Simulation summary

amorphous InGaZnO4, Ga atom (bonded to 4 O; 3.81 Å from the defect) at interstitial H (charge +1; as a hydroxyl; nearest metals Ga at 2.4 Å, Ga at 2.7 Å, Zn at 2.7 Å, Ga at 2.8 Å and Ga at 3.2 Å); HSE06 on r²SCAN geometries (remark: such values missed their lab check; a learned potential made the glass; includes a lasting rearrangement of the glass); ⁷¹Ga quadrupolar coupling constant C_Q 12.5 MHz